Calculations on Ba2BiTaO6 in R-3 (+1% uniaxial strain along [0001]) with DFT-PBEsol yield a mean lateral strain ε_lat of -0.290 %.
Calculations on HfZrO4 in P-4m2 (+3% uniaxial strain along [001]) with DFT-PBE yield a mean lateral strain ε_lat of -0.267 %.
Calculations on GdCo2Si2 in I4/mmm (-2.4% uniaxial strain along [001]) with DFT-PBE yield a mean lateral strain ε_lat of 0.739 %.
Calculations on wurtzite AlN in P63mc (+1.5% uniaxial strain along [11-20]) with DFT-PBEsol yield a mean lateral strain ε_lat of -0.394 %.